Calculated properties

Calculations on Cs2WO4 (caesium tungstate) (space group Pnma) with DFT-r2SCAN yield a B0 of 21 GPa, an elastic shear modulus of 6 GPa and a tensile modulus of 16 GPa.
With DFT-r2SCAN, we obtain for MgPdAs (space group F-43m) a B0 of 96 GPa, an elastic shear modulus of 22 GPa and a tensile modulus of 61 GPa.
Calculations on Ba3BiN (space group R3m) with r²SCAN+rVV10 yield a B0 of 36 GPa, an elastic shear modulus of 13 GPa and a tensile modulus of 36 GPa.